Calculated properties

With transition-state theory on optB88-vdW//r2SCAN+rVV10, we obtain for the reaction O-[C3H9Si]* + GaMe3 → O-GaMe2* + [C3H9Si]Me (GaMe3 = trimethylgallium) at a full inhibitor layer of (dimethylamino)trimethylsilane (bound by SiMe3(NMe2) + H* → SiC3H9* + C2H7N; 2.5 per nm²), less one molecule per cell, on amorphous HfO2 surface with an OH density of 6.7 nm⁻² (in-plane cell area 1.19 nm², pressure of the gas 10 Pa) (remark: not checked against measurements; one patch of a glass that a learned potential made; with estimated vibrations) a log10 of the rate constant from the adsorbed state in s⁻¹ at 250 °C of -10.0.